We ran r2SCAN+rVV10 on NaCrTe (P4/nmm) and found that its largest site-resolved magnetic moment is 3.91 Bohr magnetons, its μ_0M is 0.00 T and its magnetic energy difference ΔE = E_other − E_FM (lowest-energy other order) is -417 meV per magnetic atom.